Computed values

At the DFT-PBEsol level, orthorhombic arsenic(V) sulfide (Fdd2) shows a heat of formation of -0.07 eV per atom. As measured, As2S5 (amorphous) has a formation enthalpy of -146 kJ/mol (298.15 K).
According to TPSS, FeSi-type PtAl (+3.6% uniaxial strain along [111]) has a density of states N(E) averaged over approximately EF ± 0.2 eV of 0.216 states/eV per atom, a strain energy of 11.24 meV/atom and a uniaxial stress (+ tensile, − compressive) of 6.655 GPa.
At the DFT (r2SCAN) level, Ba2O (P4/nmm) shows a calculated bandgap of 0.00 eV.
According to M05-2X, stannite-type CZGS has a calculated Eg^dir of 4.462 eV. When it is measured, the band gap is 2.25 eV (stannite, 300 K, direct).